First-principles data

With LDA, we obtain for BeGeAs$_{2}$ (space group R3m, rhombohedral) a formation energy from the elements of -0.08 eV atom⁻¹. With SCAN, we obtain for the (11$\bar{2}$0) surface plane of InScO$_{3}$ (space group R3c, rhombohedral) (10.7 Å thick layer) a conduction band minimum below the vacuum level of 3.91 eV. With LDA, we obtain for Ga substituting for Pt (site 5 of 5) in Pt10In2AsP (space group Pmmm) (5% Ga) a cell parameter a of 3.942 Å, a b lattice parameter of 7.008 Å, a lattice parameter c of 7.967 Å, an average of the 12 shortest interatomic distances from the doping site of 2.823 Å and an atomic volume change ΔΩ/Ω$_{0}$ of 0.462 %. With PBEsol, we obtain for a mercury-for-aluminum substitution (next to 6 Al and 6 Ti) in AlNbTiC (space group P$\bar{6}$m2, hexagonal) (on 1 of 8 sublattice sites) a substitution energy E$_{sub}$ of 0.36 eV.